Calculated properties

Compound  Space group  Method  Result  experiment
Ti₂(PO₄)₂(SO₄)  Pc  r²SCAN+rVV10  density 3.00 g/cm³; energy above competing phases -17 meV/atom; cohesive energy 5.74 eV/atom  -
BaHgSn₂  Cmcm  r²SCAN+rVV10  density 7.75 g/cm³; energy above competing phases 36 meV/atom; cohesive energy 3.02 eV/atom; states at Fermi level 0.23 per eV per atom  -
YMn₄Ga₄Al₄  I4/mmm  r2SCAN  density 5.67 g/cm³; energy above competing phases 57 meV/atom; cohesive energy 3.62 eV/atom; states at Fermi level 0.45 per eV per atom  -
CoAs2  P21/c  r2SCAN  density 7.54 g/cm³; cohesive energy 3.77 eV/atom  density 7.479 g/cm³ (deformed marcasite, 299 K)
Ag₂ZnSiTe₄  I4̄  r2SCAN  density 5.67 g/cm³; energy above competing phases -6 meV/atom  -
InSbTe₄  C2/m  HSE06+D3  density 7.05 g/cm³; energy above competing phases 80 meV/atom  -
ordered Hf₀.₅Zr₀.₅C  P4/mmm  r2SCAN  density 9.54 g/cm³; energy above competing phases 5 meV/atom; cohesive energy 7.86 eV/atom; states at Fermi level 0.12 per eV per atom  -
Ta₂Mn  I4/mmm  OFR2  density 15.12 g/cm³; states at Fermi level 0.37 per eV per atom  -
Ac₂PtSe  R3̄m  r²SCAN+rVV10  density 9.62 g/cm³; energy above competing phases 1 meV/atom; cohesive energy 5.82 eV/atom; states at Fermi level 0.29 per eV per atom  -
Mn₈H₅  P3̄m1  r2SCAN  density 6.04 g/cm³; energy above competing phases 28 meV/atom; cohesive energy 2.90 eV/atom; states at Fermi level 0.40 per eV per atom  -
Zn2TiON2  P63mc  r2SCAN  density 5.18 g/cm³; energy above competing phases -2 meV/atom; cohesive energy 4.60 eV/atom  -
In₃VO₆  Ia3̄  r²SCAN+U  density 6.56 g/cm³; energy above competing phases 33 meV/atom  -
Ti₄GaSn  P6̄m2  r²SCAN+rVV10  density 6.18 g/cm³; energy above competing phases 38 meV/atom; cohesive energy 4.78 eV/atom; states at Fermi level 0.62 per eV per atom  -
La2NiN  Cmcm  r2SCAN  density 7.11 g/cm³; energy above competing phases 9 meV/atom; cohesive energy 5.21 eV/atom; states at Fermi level 0.50 per eV per atom  -
Y₃CBi  Cmcm  r2SCAN  density 6.65 g/cm³; energy above competing phases -13 meV/atom; cohesive energy 5.17 eV/atom; states at Fermi level 0.67 per eV per atom  -
NiBe₂  Fddd  r2SCAN  density 5.00 g/cm³; energy above competing phases 19 meV/atom; cohesive energy 4.42 eV/atom; states at Fermi level 0.24 per eV per atom  -